Computed values

HfV3N4 in Cmmm by DFT (PBE) (remark: doubtful) → density of states within about 0.2 eV of the Fermi level 0.685 states/eV per atom, spin polarisation near the Fermi level 36.32 %, largest spin moment on one atom 0.995 μB
ScLaBiFeO6 in R3 by SevenNet-l3i5+D3(BJ) (machine-learned potential) (remark: without LO-TO splitting) → highest zone-center phonon 603 cm-1